β-brass (ZnCu)
functional: phonons alone in r²SCAN, at 300 K
electron mean free path λ at 300 K (r2SCAN): 18.7 nm